First-principles data

Crystal, Space group, Functional, Average volume per atom [A^3/atom]
CdGaAlSe3Te, P1, DFT (r2SCAN), 27.8